Calculated properties

With r2SCAN+rVV10, we obtain for the short-circuited IrO2(100)/Pca2_1-Hf0.5Zr0.5O2(001)/IrO2(100) heterostructure with each electrode terminated by its O plane (8 cation planes thick, ordered alloy, rutile IrO2 strained to fit the film, abrupt single-domain model, polarization counted from cubic fluorite, with 1/2 O added for each outermost cation at its top interface, polarized toward the top interface, reached by spontaneous reversal from the opposite polarity, planes counted from the interface that the polarization points away from) (remark: not checked against measurements) a plane-resolved DOS at E = EF in cation plane no. 7 of 0.0025 per eV per cation and a plane-resolved DOS at E = EF in cation plane no. 8 of 0.040 per eV per cation.
Calculations on a zero-bias MIM junction of FE Hf0.5Zr0.5O2(001) (Pca2_1) with Hf(0001) on both sides (8 cation planes thick, ordered alloy, hcp Hf strained to fit the film, abrupt single-domain model, polarization counted from cubic fluorite, polarized from bottom to top, with one O moved from the film's outermost layer into the electrode at the top interface, one per 79 Å², neutral cell, planes counted from the interface that the polarization points away from) with r2SCAN+rVV10 (remark: not checked against measurements; the electrode is strained by up to 5.1%) yield a plane-resolved DOS at E = EF in cation plane no. 7 of 0.034 per eV per cation and a plane-resolved DOS at E = EF in cation plane no. 8 of 0.29 per eV per cation.
Calculations on the short-circuited TaN(111)/Pca2_1-Hf0.5Zr0.5O2(001)/TaN(111) heterostructure with each electrode terminated by its Ta plane (8 cation planes thick, ordered alloy, rock-salt TaN strained to fit the film, abrupt single-domain model, polarization counted from cubic fluorite, with 1/2 O removed and 1/2 F added for each outermost cation at its top interface, polarized toward the top interface, planes counted from the interface that the polarization points away from) with r2SCAN+rVV10 (remark: not checked against measurements; an electrode reconstructed) yield a plane-resolved DOS at E = EF in cation plane no. 7 of 0.0058 per eV per cation and a plane-resolved DOS at E = EF in cation plane no. 8 of 0.13 per eV per cation.